Computed values

1. cubic BAs [F-43m], C on As's site, charge -1, atom: As with 4 B at 2.06 to 2.14 Å, 3.3 Å from the defect: PBEsol ΔSCF on r2SCAN geometries (remark: such values missed their lab check) As 3d XPS chemical shift relative to the defect-free host -0.47 eV
2. zinc-blende GaAs [F-43m], interstitial H, charge +1, atom: As with 1 H at 1.53 Å and 3 Ga at 2.47 Å, 1.5 Å from the defect: r2SCAN ΔSCF (remark: such values missed their lab check; one k-point can split like atoms by about 0.3 eV) As 3d XPS chemical shift relative to the defect-free host 0.91 eV, As 3d BE shift due to initial-state effects, relative to the perfect lattice 0.81 eV, final-state contribution to the As 3d core-level shift relative to the perfect crystal 0.10 eV
3. HfO2 on gallium-terminated (001) GaAs, As atom (bonded to 4 Ga at 2.45 to 2.46 Å; 7.6 Å into the GaAs from the interface) in a stack: r2SCAN ΔSCF on HSE06 geometries (remark: atoms' shifts narrowly missed their lab check; one small model of the interface) ΔBE(As 3d) vs. the GaAs interior mean 0.00 eV
4. diamond cubic Si [Fd-3m], As on Si's site next to a vacancy of Si, charge +1, atom: As with 3 Si at 2.41 Å, part of the defect: r2SCAN ΔSCF (remark: such values missed their lab check; one k-point can split like atoms by about 0.3 eV) As 3d core-level binding energy shift relative to substitutional As on the Si site in charge state +1 -1.06 eV, As 3d BE shift due to initial-state effects, relative to the As-on-Si defect at q = +1 -1.10 eV, final-state contribution to the As 3d core-level shift relative to As on the Si site in charge state +1 0.04 eV
5. alpha-GaN, Ga-As pair (Ga_i–As_N), charge +1, atom: As with 5 Ga at 2.30 to 2.43 Å, part of the defect: r2SCAN ΔSCF (remark: such values missed their lab check) As 3d core-level binding energy shift relative to substitutional As on the Ga site in charge state +2 -4.18 eV, As 3d BE shift due to initial-state effects, relative to the As-on-Ga defect at q = +2 -4.14 eV, final-state contribution to the As 3d core-level shift relative to As on the Ga site in charge state +2 -0.04 eV
6. diamond-cubic Ge, O-As pair (O_i–As_Ge), at the measured lattice, charge +1, atom: As with 4 Ge at 2.44 to 2.50 Å and 1 O at 2.85 Å, part of the defect: HSE06 ΔSCF on r2SCAN geometries (remark: such values missed their lab check; one k-point can split like atoms by about 0.3 eV) As 3d core-level binding energy shift relative to substitutional As on the Ge site in charge state +1 -0.15 eV
7. HfO2 on indium-terminated (001) InAs, As atom (bonded to 4 In at 2.61 to 2.89 Å; 1.9 Å into the InAs from the interface) in a stack: PBEsol ΔSCF on HSE06 geometries (remark: atoms' shifts narrowly missed their lab check; one small model of the interface) ΔBE(As 3d) vs. the InAs interior mean -0.13 eV, As 3d BE shift due to initial-state effects, relative to the average BE inside the InAs -0.10 eV, ΔBE(As 3d) from final-state screening (vs. InAs interior average) -0.03 eV
8. Al2O3 on As-terminated In0.5Ga0.5As(001), As atom (bonded to 1 Al at 2.47 Å, 1 As at 2.55 Å, 1 Ga at 2.55 Å and 1 In at 2.75 Å; 2.5 Å from the defect's centre; 1.1 Å into the In0.5Ga0.5As from the interface) at an As dangling bond (backed by one Al, one Ga and one In) (charge +1; 0.9 Å into the In0.5Ga0.5As from the interface) in a stack: PBEsol ΔSCF on HSE06 geometries (remark: atoms' shifts narrowly missed their lab check; one small model of the interface; the alloy is an ordered stand-in; atoms move off their sites; the defect has rebonded away from its first site) As 3d binding energy shift referenced to the average in the interior of defect-free In0.5Ga0.5As 0.43 eV, As 3d initial-state shift with respect to the average binding energy in the interior of the In0.5Ga0.5As without the defect 0.47 eV, As 3d final-state shift vs. the average peak position in the interior of the pristine In0.5Ga0.5As -0.04 eV
9. rutile GeO2, N-As pair (N_O–As_Ge), charge 0, atom: As with 1 N at 1.78 Å and 5 O at 1.85 to 1.90 Å, part of the defect: r2SCAN ΔSCF (remark: such values missed their lab check) As 3d core-level binding energy shift relative to substitutional As on the Ge site in charge state +1 -0.88 eV, As 3d BE shift due to initial-state effects, relative to the As-on-Ge defect at q = +1 -0.84 eV, final-state contribution to the As 3d core-level shift relative to As on the Ge site in charge state +1 -0.04 eV
10. pseudomorphic AlAs layer on a GaAs(001) substrate, As atom (bonded to 4 Al at 2.46 Å; 2.1 Å into the AlAs from the interface) in a stack: r2SCAN ΔSCF on HSE06 geometries (remark: atoms' shifts narrowly missed their lab check; one small model of the interface; includes this model's interface dipole) ΔBE(As 3d) vs. the GaAs interior mean -0.11 eV
11. cubic AlAs, antisite As on the Al sublattice, charge 0, atom: As with 4 As at 2.59 to 2.61 Å, part of the defect: PBEsol ΔSCF on r2SCAN geometries (remark: such values missed their lab check) As 3d XPS chemical shift relative to the defect-free host 0.91 eV
12. Al2O3 on In-terminated InAs(001), As atom (bonded to 4 In at 2.67 to 2.91 Å; 1.7 Å into the InAs from the interface) in a stack: HSE06 ΔSCF (remark: atoms' shifts narrowly missed their lab check; one small model of the interface) ΔBE(As 3d) vs. the InAs interior mean 0.07 eV
13. alpha-Al2O3 [R-3c], As on Al's site, charge 0, atom: As with 6 O at 2.03 to 2.14 Å, part of the defect: HSE06 ΔSCF on r2SCAN geometries (remark: such values missed their lab check) As 3d core-level binding energy shift relative to substitutional As on the Al site in charge state +2 -2.52 eV
14. α-quartz SiO2 [P3221], N-As pair (N_O–As_Si), charge 0, atom: As with 1 N at 1.66 Å and 3 O at 1.72 to 1.73 Å, part of the defect: PBEsol ΔSCF on r2SCAN geometries (remark: such values missed their lab check) As 3d core-level binding energy shift relative to substitutional As on the Si site in charge state +1 -2.34 eV
15. Al2O3 on arsenic-terminated (001) GaAs, As atom (bonded to 1 H at 1.55 Å and 2 Ga at 2.47 to 2.52 Å; 0.7 Å into the GaAs from the interface) in a stack: HSE06 ΔSCF (remark: atoms' shifts narrowly missed their lab check; one small model of the interface) ΔBE(As 3d) vs. the GaAs interior mean 0.25 eV
16. CuAu-type In0.5Ga0.5As, Ga-site Zn, In and Ga in alternate (001) planes (the real alloy is mostly random), charge -1, atom: As with 1 Ga at 2.44 Å, 1 Zn at 2.47 Å and 2 In at 2.60 Å, 2.5 Å from the defect: r2SCAN ΔSCF (remark: such values missed their lab check; one k-point can split like atoms by about 0.3 eV) As 3d XPS chemical shift relative to the defect-free host -0.47 eV, As 3d BE shift due to initial-state effects, relative to the perfect lattice -0.49 eV, final-state contribution to the As 3d core-level shift relative to the perfect crystal 0.02 eV
17. pseudomorphic Al0.25Ga0.75As layer on a GaAs(001) substrate, As atom (bonded to 1 Al at 2.45 Å and 3 Ga at 2.46 Å; 7.8 Å into the Al0.25Ga0.75As from the interface) in a stack: r2SCAN ΔSCF on HSE06 geometries (remark: atoms' shifts narrowly missed their lab check; one small model of the interface; the alloy is an ordered stand-in; includes this model's interface dipole) ΔBE(As 3d) vs. the GaAs interior mean -0.03 eV